DFT results

amorphous InGaZnO4 with a surface OH density of 6.9 nm⁻², Cl atom (in AlClHO; bonded to Al) of the adsorbed product of the step O-AlMeCl* + H2O → O-AlCl(OH)* + CH4 (earlier: AlMe2Cl monomer binds at O-H and loses Me as CH4), coverage = 0.86/nm2 by PBEsol ΔSCF on r²SCAN+rVV10 geometries (remark: not checked against measurements; one small patch, and a learned potential made the glass; the surface is metastable, as it has a lower form; the product may have lower forms) → core-level Cl 2p3/2 binding-energy shift (relative to Cl bonded to Al in gaseous AlMe2Cl) -1.23 eV
orthorhombic Si2Ti in Fddd, vanadium atom occupying a Ti lattice site, lattice parameters ordered a < b < c by RPBE + defect scattering theory (remark: not checked against measurements) → isotropic average of the dilute-limit defect resistivity per at.% 2.80 μΩ cm per at.%